First-principles data

## Ga2Al2As3Sb in Pm, on the lattice of Ga2Al2P3Sb
DFT-r2SCAN results
remark: without LO-TO splitting
ω_max(Γ): 405 cm⁻¹